[HSE06 ΔSCF on r2SCAN geometries] amorphous In-Ga-Zn oxide (In:Ga:Zn = 1:3:6), O atom (neighbours Ga at 1.87 Å (which has 4 O), Zn at 1.96 Å (4 O), In at 2.17 Å (6 O), Zn at 2.24 Å (5 O)), defect-free, quenched sample 3 (remark: not checked against measurements; a learned potential made the glass): oxygen 1s core-level binding energy minus its mean value in the film without defects = 0.03 eV
[r²SCAN] amorphous indium zinc oxide with an atomic In:Zn ratio of 1:3, Zn atom (bonded to 4 O; 3.51 Å from the defect) at an O vacancy (charge 0; the missing O was bonded to 1 In and 3 Zn; nearest metals Zn at 1.7 Å, In at 1.9 Å, Zn at 2.1 Å, Zn at 2.4 Å and Zn at 3.2 Å) (remark: not checked against measurements; a learned potential made the glass; it may ionize in a larger cell; with the core hole its sign may differ): initial-state Zn 1s core-level shift (CLS) from the mean Zn binding energy in the defect-free film = -0.32 eV, initial-state zinc 1s core-electron binding energy minus that of the same atom without the defect = -0.08 eV
[HSE06] polar Pca2₁ Hf₀.₅Zr₀.₅O₂ with cation-site fractions of 6.25% Ca and 6.25% W, stress-free, Hf₁₄Zr₁₄Ca₂W₂O₆₄ SQS supercell, one configuration (remark: not checked against measurements): a-axis length = 5.264 Å, cell length b = 5.055 Å, c-axis lattice constant = 5.084 Å
[non-spin-polarized r2SCAN+rVV10//rev-vdW-DF2] formation of CO* and OH* from COOH* on IrSi(011) (remark: the same calculation in rev-vdW-DF2 missed its lab check; these minima needn't be the lowest): ΔE‡_fwd relative to the local minimum adjoining the TS on the reactant side = 0.573 eV, reverse barrier from the local minimum just after the transition state = 1.980 eV
[DLPNO-CCSD(T)/CBS//B3LYP-D4 plus ωB97M-V/SMD solvation] the aqueous cleavage of the Si-N bond of SiH3-NHSiH3 (a cluster model of hydrogen-rich nitride or polysilazane) by acid hydrolysis with H3O⁺, 3 further explicit waters, etchant at 1 mol/L, associative path (remark: this method missed its lab check): ΔG(separated reactants → reactant complex) at 25 °C = 30.0 kJ mol⁻¹, G(adduct intermediate) − G(separated reactants) at 25 °C = 12.5 kJ mol⁻¹, G_rel of the product complex (25 °C, reference: infinitely separated reactants) = -26.6 kJ mol⁻¹
[r2SCAN with HSE06 band edges] Si₂CN₄ (silicon carbodiimide nitride) [Aea2], Mg interstitial, Δμ_i = 0 for all elements, relative to the elemental phases (remark: a lower state may be missing; not checked against measurements): E_form (E_F at midgap) = 0.79 eV, lowest-formation-energy charge state at midgap = 2 e
[ωB97M-V//ωB97X-D3(BJ)] the gas-phase dissociative electron attachment e⁻ + SiF2(NEt2) → SiF(NEt2) + F⁻ (remark: not checked against measurements): thermochemical threshold at 0 K = 1.00 eV
[r²SCAN] bcc-Mo(110)/Ta₂N/bcc-Mo(110) with a roughly 10 Å melt-quenched Ta₂N layer, min. energy over 3 small samples, stack read from bottom to top, orientation relationship: close-packed rows parallel (remark: this method missed its lab check; a learned potential made the glass; the film has reacted with the leads; it has moments that may be an artifact): rigid W_sep at the weakest rigid cut = 5.14 J/m², W_sep (relaxed) at the weakest rigid cut = 3.88 J/m², W_sep (rigid), lower Mo to Ta₂N = 5.59 J/m², rigid W_sep of the interface between Ta₂N and upper Mo = 6.13 J/m²
[r2SCAN ΔSCF] 2H-tungsten(IV) selenide [P6₃/mmc], complex formed by a Se vacancy and a P atom occupying a Se lattice site, 2H polytype, at the measured lattice, charge -1, atom: W with 1 P at 2.42 Å and 4 Se at 2.51 to 2.53 Å, 2.4 Å from the defect (remark: such values missed their lab check, which had only other elements): E_B(W 4f) − E_B(W 4f, perfect crystal) = -0.57 eV, initial-state component of the tungsten 4f XPS chemical shift, referenced to the defect-free host = -0.56 eV, ΔE_B(W 4f) due to final-state effects (vs. the pristine host) = -0.01 eV
[scalar-relativistic ωB97M-V] isolated neutral O–Co diatomic system, lowest electronic state found, relative to the separated-atom limit (remark: not checked against measurements): interaction energy ΔE_int at 0.9 Å = 37.10 eV, interaction energy ΔE_int at 1 Å = 20.07 eV, interaction energy ΔE_int at 1.1 Å = 9.517 eV, interaction energy ΔE_int at 1.2 Å = 3.170 eV, interaction energy ΔE_int at 1.3 Å = -0.420 eV, interaction energy ΔE_int at 1.4 Å = -2.405 eV
[ωB97X-D3(BJ) (ωB97X-V for some structures)] post-reaction complex of the ligand exchange MoF₅ + Al(CH₃)₃ → Mo(CH₃)F₄ + Al(CH₃)₂F in the gas phase, multiplicity = 2: ΔS with respect to the free reactants at 298 K and 1 bar = -176.0 J/(mol K)
[PBEsol on r2SCAN geometries] TiN (titanium(III) nitride) [Fm3̄m], vacancy-assisted Co migration, replacing nitrogen, with a nitrogen-site vacancy as its partner (remark: the same calculation in r2SCAN missed its lab check): Q at fixed vacancy concentration = 2.51 eV
[r2SCAN + Boltzmann transport with a constant mean free path] Pt₅InAs [P4/mmm], r2SCAN-relaxed structure (remark: this method missed its lab check; a component's sign depends on the scattering that is assumed; the bands' parts of the mean Hall coefficient nearly cancel, so unequal scattering could change even its sign): low-field ordinary Hall constant at 295 K for a field applied along the a direction (positive if hole-like) = -2.30 ×10⁻¹⁰ m³/C, weak-field ordinary Hall constant at 295 K for a c-axis field (positive if hole-like) = 15.3 ×10⁻¹⁰ m³/C, ordinary Hall coefficient R_0 in the weak-field limit at 295 K, averaged over directions (negative for electron-like carriers) = 3.56 ×10⁻¹⁰ m³/C
[PBEsol] wurtzite AlN:Ge with 18.8% cation-site substitution and 6.25% of cation sites vacant for charge compensation, σ = 0, monodomain, single SQS configuration, Al₃₆Ge₉N₄₈ (remark: the same calculation in r2SCAN+rVV10 missed its lab check): d33 = 6.7 pm/V, d31 = -2.9 pm/V, d15 = -3.4 pm/V, effective piezoelectric coefficient d33,f of a clamped film along c = 4.99 pm/V
[r²SCAN] GaN in the sodium chloride structure with Zn occupying 6.25% of the cation positions and 2.08% of the N positions left vacant to balance the charge, stress-free, Ga₄₅Zn₃N₄₇ SQS supercell, one configuration (remark: not checked against measurements): a-axis length = 4.232 Å
[ωB97X-D3(BJ)] gaseous BHBr2, name: dibromoborane: B–H interatomic distance = 1.185 Å, central atom–ligand distance d(B–Br) = 1.891 Å, Br-B-Br bond angle = 121 deg, ∠Br–B–H = 120 deg
[HSE06 on r2SCAN geometries] amorphous In-Ga-Zn oxide (In:Ga:Zn = 2:1:2), Zn atom (neighbours O at 1.91, 1.97 and 1.99 Å; H at 1.79 Å; nearest metal In at 2.94 Å; 1.79 Å from the defect) at an O vacancy holding two H (charge +1; as two H on metals; the missing O was bonded to 3 In and 1 Zn; nearest metals In at 2.0 Å, Zn at 2.1 Å, In at 2.3 Å, In at 2.5 Å and Zn at 3.6 Å) (remark: a learned potential made the glass; the structure isn't a minimum in HSE06; this form is never the stable one in HSE06): N_s↑ − N_s↓ in the atom's PAW sphere = 0.001 electrons, p-orbital spin population in the atom's PAW sphere = 0.005 electrons, d-projected spin population within the atomic PAW sphere = 0.005 electrons
[r2SCAN ΔSCF on r2SCAN+rVV10 geometries] amorphous SiO₂ with 4.1 OH groups/nm², C atom (in C12H34N4Zr; bonded to 2 H, N and C; one of 4 alike) of reacted Zr(NEtMe)4 (turned into C12H34N4Zr (with H2 from the slab, on O)), surface concentration Γ = 0.69 nm⁻² (remark: its lab check passed, but had no case like this; one small patch, and a learned potential made the glass; the surface is metastable, as it has a lower form; other products may be lower): carbon 1s ionisation energy referred to the adsorbate-free surface's vacuum level after calibration against a single measured line = 291.47 eV
[RPBE] F* on Ru(0001) with 1 ML H* in fcc hollows, coverage 0.99 per nm², reacted: HF (with H from the surface, unbound) (remark: not checked against measurements; other products may be lower): reactive adsorption energy from the gas (negative if exothermic) = -3.37 eV
[ωB97X-D3(BJ)] gaseous SeOBr⁺, singlet, cation of: bromooxoselenium: vibrational zero-point energy = 0.108 eV
[r2SCAN+rVV10] polar orthorhombic (Pca21) HfO2 with Nd on 18.8% of the cation sites and compensating vacancies on 4.69% of the O sites, stress-free, one quasi-random Hf26Nd6O61 cell (remark: not checked against measurements; the polar phase is strongly distorted): tr(ε_∞)/3 = 4.60
[rev-vdW-DF2] CH₃CHCH₃/C49-TiSi₂(021) (Si-terminated, a < c < b): sum of net atomic Bader charges over the adsorbate = -0.64 e, Δφ on adsorption at 1.36 nm² per adsorbate = -0.37 eV, largest harmonic frequency of the adsorbed species = 3000 cm-1
[HSE06] Si_2O≡Si dangling bond near the Si(001)/HfO₂ interface, 0.6 Å into the Si from interface 2, the lower (001) face of Si against HfO2, total charge 0, reaction: Si• + NH3 → Si-NH2 + H (remark: one path at one site in one model; the bonds that change differ from those named; the released atom ends up bonded, not free; not checked against measurements): transition-state energy relative to the isolated neutral dangling bond and gas-phase NH₃ = 0.52 eV, energy of the final state with respect to the neutral dangling bond plus free NH₃ = -0.02 eV
[HSE06 on r2SCAN+rVV10 geometries] zinc blende ZnO doped with 8.33% Sr on the cation sites, stress-free, Zn₄₄Sr₄O₄₈ SQS supercell, one configuration (remark: this method missed its lab check): calculated electronic band gap (counting any defect levels) = 2.6 eV